First-principles data

| compound | symmetry | theory | result |
|---|---|---|---|
| PbPd2Tb2 | P4/mbm | DFT (r2SCAN) | average Tb Bader charge 1.56 e; average Pd Bader charge -1.23 e; average Pb Bader charge -0.67 e |
| Ga3NiY | Pnma | DFT (r2SCAN) | average Y Bader charge 1.58 e; average Ni Bader charge -0.73 e; average Ga Bader charge -0.28 e |